Simulation summary

Within DFT-r2SCAN, Mn on Sr's site in Aurivillius-phase SrBi2Ta2O9 (space group Cmc21) is found to have a Bader charge of the Mn atom (defect charge +4) of 2.05 e, a Bader charge of the Mn atom (defect charge +3) of 1.99 e, a Bader charge of the Mn atom (defect charge +2) of 1.93 e, a Bader charge of the Mn atom (defect charge +1) of 1.77 e and a Bader charge of the Mn atom (defect charge 0) of 1.53 e.

Within DFT-r2SCAN, Mn(Al) in normal spinel Al₂MgO₄ is found to have a Bader charge of the Mn atom (defect charge +1) of 2.00 e, a Bader charge of the Mn atom (defect charge 0) of 1.80 e and a Bader charge of the Mn atom (defect charge -1) of 1.47 e.